Calculated properties

Calculations on Mn_Zr in baddeleyite (ZrO2) (charge -1, spin 2, about C1 symmetry) with DD-PBE0 on HSE06 geometries yield a sum of Mn atomic spin populations of 3.82 electrons, a sum of O atomic spin populations of 0.14 electrons and a sum of Zr atomic spin populations of 0.04 electrons.